ωB97X-D3(BJ) run on gaseous TaCl4(OMe), name: tetrachloro(methoxo)tantalum finished: largest Cl–Ta–O bond angle = 173 deg
ωB97X-D3(BJ) run on gaseous TaCl4(OtBu)⁻, doublet, anion of: (tert-butoxo)tetrachlorotantalum finished: largest Cl–Ta–O bond angle = 119 deg